Calculated properties

| crystal | symmetry | theory | formation energy [eV per atom] |
|---|---|---|---|
| CsTi₂Ir₈Sb₂ | P4/mmm | r²SCAN | -0.61 |
| BaLaYSnOS | P4/mmm | r²SCAN+rVV10 | -2.25 |
| BiAlO₃ | R3̄ | HSE06 | -2.12 |
| Ru₂TaIn | Fm3̄m | r²SCAN | -0.43 |